formula & symmetry & method & remark & result \\
\hline
Cs2Rb2CdP2 & R-3m & r²SCAN+rVV10 shifted to the HSE06 gap & - & long-wavelength refractive index 2.27; high-frequency dielectric constant 5.16; real part of the complex refractive index at 589 nm 2.73; static electronic birefringence 0.369; birefringence (λ = 589 nm) 0.661; energy at which direct absorption first reaches 1 per micrometre 2.26 eV \\
LiH2At & Cmcm & r²SCAN shifted to the HSE06 gap + SOC & - & long-wavelength refractive index 1.86; high-frequency dielectric constant 3.45; real part of the complex refractive index at 589 nm 1.92; static electronic birefringence 0.064; birefringence (λ = 589 nm) 0.070; Abbe number V$_d$ 19 \\
K2NdTbSe4 & P2/m & r²SCAN+rVV10 shifted to the HSE06 gap & - & long-wavelength refractive index 2.30; high-frequency dielectric constant 5.27; real part of the complex refractive index at 589 nm 2.45; static electronic birefringence 0.137; birefringence (λ = 589 nm) 0.192; energy at which direct absorption first reaches 1 per micrometre 3.26 eV \\
Tl$_3$VSe$_4$ & I-43m & r²SCAN+rVV10 shifted to the HSE06 gap & - & long-wavelength refractive index 2.96; high-frequency dielectric constant 8.76; real part of the complex refractive index at 589 nm 3.52; energy at which direct absorption first reaches 1 per micrometre 2.30 eV; calculated absorption onset relative to the band gap 0.00 eV; energy at which direct absorption first reaches 10 per micrometre 2.65 eV \\
RbIBr & I4/mmm & r²SCAN+rVV10 shifted to the HSE06 gap & - & long-wavelength refractive index 2.05; high-frequency dielectric constant 4.22; real part of the complex refractive index at 589 nm 2.30; static electronic birefringence 1.017; birefringence (λ = 589 nm) 1.512; energy at which direct absorption first reaches 1 per micrometre 2.96 eV \\
Tm$_2$V$_2$O$_7$ pyrochlore & - & r²SCAN+U shifted to the HSE06 gap & 4f levels left out & long-wavelength refractive index 2.29; high-frequency dielectric constant 5.22; real part of the complex refractive index at 589 nm 2.41; energy at which direct absorption first reaches 1 per micrometre 2.73 eV; calculated absorption onset relative to the band gap 0.64 eV; energy at which direct absorption first reaches 10 per micrometre 2.82 eV \\
C$_8$H$_{10}$Cl$_2$O$_2$Ru & P-1 & r²SCAN+rVV10 shifted to the HSE06 gap & - & long-wavelength refractive index 1.86; high-frequency dielectric constant 3.45; real part of the complex refractive index at 589 nm 1.90; static electronic birefringence 0.121; birefringence (λ = 589 nm) 0.146; Abbe number V$_d$ 26 \\
beta-Tl$_2$TeO$_3$ & - & r²SCAN+rVV10 shifted to the HSE06 gap & - & long-wavelength refractive index 2.35; high-frequency dielectric constant 5.51; real part of the complex refractive index at 589 nm 2.49; static electronic birefringence 0.111; birefringence (λ = 589 nm) 0.149; Abbe number V$_d$ 12 \\
Cs$_3$W$_2$NCl$_{10}$ & I4/mmm & r²SCAN+U+rVV10 shifted to the HSE06 gap & - & long-wavelength refractive index 1.97; high-frequency dielectric constant 3.90; real part of the complex refractive index at 589 nm 2.14; static electronic birefringence 0.139; birefringence (λ = 589 nm) 0.274; energy at which direct absorption first reaches 1 per micrometre 2.47 eV \\
Fr$_3$EuF$_6$ & R-3m & r²SCAN shifted to the HSE06 gap & - & long-wavelength refractive index 1.44; high-frequency dielectric constant 2.06; real part of the complex refractive index at 589 nm 1.44; static electronic birefringence 0.005; birefringence (λ = 589 nm) 0.005; Abbe number V$_d$ 110 \\
Rb$_3$OI & P6$_3$/mmc & r²SCAN+rVV10 shifted to the HSE06 gap & - & long-wavelength refractive index 1.75; high-frequency dielectric constant 3.06; real part of the complex refractive index at 589 nm 1.84; static electronic birefringence 0.009; birefringence (λ = 589 nm) 0.001; energy at which direct absorption first reaches 1 per micrometre 1.96 eV \\
Ca$_3$Pm$_2$UAs$_6$ & C2/m & r²SCAN+rVV10 shifted to the HSE06 gap & - & long-wavelength refractive index 3.57; high-frequency dielectric constant 12.7; real part of the complex refractive index at 589 nm 4.49; static electronic birefringence 0.237; birefringence (λ = 589 nm) 1.626; energy at which direct absorption first reaches 1 per micrometre 1.17 eV \\
Na₂CeAcTe₄ & #10 & r²SCAN+rVV10 shifted to the HSE06 gap & - & long-wavelength refractive index 2.39; high-frequency dielectric constant 5.73; real part of the complex refractive index at 589 nm 2.56; static electronic birefringence 0.105; birefringence (λ = 589 nm) 0.142; energy at which direct absorption first reaches 1 per micrometre 3.03 eV \\
K$_4$MgF$_6$ & R-3c & r²SCAN shifted to the HSE06 gap & - & long-wavelength refractive index 1.39; high-frequency dielectric constant 1.93; real part of the complex refractive index at 589 nm 1.40; static electronic birefringence 0.005; birefringence (λ = 589 nm) 0.005; Abbe number V$_d$ 110 \\
AgCd$_2$AlO$_4$ & I-42m & r²SCAN shifted to the HSE06 gap & - & long-wavelength refractive index 2.01; high-frequency dielectric constant 4.05; real part of the complex refractive index at 589 nm 2.18; static electronic birefringence 0.018; birefringence (λ = 589 nm) 0.191; energy at which direct absorption first reaches 1 per micrometre 1.81 eV \\
RbBiIF$_3$ & C2/m & r²SCAN shifted to the HSE06 gap & - & long-wavelength refractive index 1.90; high-frequency dielectric constant 3.60; real part of the complex refractive index at 589 nm 1.97; static electronic birefringence 0.097; birefringence (λ = 589 nm) 0.128; Abbe number V$_d$ 17 \\
SrN & C2/m & r²SCAN shifted to the HSE06 gap & - & long-wavelength refractive index 2.77; high-frequency dielectric constant 7.66; real part of the complex refractive index at 589 nm 2.49; static electronic birefringence 0.393; birefringence (λ = 589 nm) 0.907; energy at which direct absorption first reaches 1 per micrometre 1.13 eV \\
double perovskite Tb$_2$NiMnO$_6$ & - & r²SCAN+U shifted to the HSE06 gap & - & long-wavelength refractive index 2.30; high-frequency dielectric constant 5.27; real part of the complex refractive index at 589 nm 2.42; static electronic birefringence 0.045; birefringence (λ = 589 nm) 0.057; Abbe number V$_d$ 12 \\
Ba$_3$GeAs$_4$ & Pnma & r²SCAN+rVV10 shifted to the HSE06 gap & - & long-wavelength refractive index 3.55; high-frequency dielectric constant 12.6; real part of the complex refractive index at 589 nm 3.44; static electronic birefringence 0.647; birefringence (λ = 589 nm) 1.618; energy at which direct absorption first reaches 1 per micrometre 1.20 eV \\
K$_3$Na$_3$VCl$_8$ & R-3m & r²SCAN+U+rVV10 shifted to the HSE06 gap & - & long-wavelength refractive index 1.59; high-frequency dielectric constant 2.51; real part of the complex refractive index at 589 nm 1.60; static electronic birefringence 0.005; birefringence (λ = 589 nm) 0.005; Abbe number V$_d$ 49 \\
Rb2LiPa2Se6 & C2/m & r²SCAN+rVV10 shifted to the HSE06 gap & - & long-wavelength refractive index 2.48; high-frequency dielectric constant 6.16; real part of the complex refractive index at 589 nm 2.36; static electronic birefringence 0.669; birefringence (λ = 589 nm) 0.458; energy at which direct absorption first reaches 1 per micrometre 1.07 eV \\
Rb$_4$RhSbCl$_{12}$ & P4/mmm & r²SCAN+rVV10 shifted to the HSE06 gap & - & long-wavelength refractive index 1.91; high-frequency dielectric constant 3.66; real part of the complex refractive index at 589 nm 1.68; static electronic birefringence 0.058; birefringence (λ = 589 nm) 0.074; energy at which direct absorption first reaches 1 per micrometre 1.40 eV \\
Li$_2$Tl$_2$PuS$_4$ & C2/m & r²SCAN shifted to the HSE06 gap & - & long-wavelength refractive index 2.63; high-frequency dielectric constant 6.94; real part of the complex refractive index at 589 nm 3.03; static electronic birefringence 0.200; birefringence (λ = 589 nm) 0.326; energy at which direct absorption first reaches 1 per micrometre 1.83 eV \\
RbLi₂PuBr₆ & #146 & r²SCAN+rVV10 shifted to the HSE06 gap & - & long-wavelength refractive index 1.74; high-frequency dielectric constant 3.03; real part of the complex refractive index at 589 nm 1.77; static electronic birefringence 0.011; birefringence (λ = 589 nm) 0.011; Abbe number V$_d$ 42 \\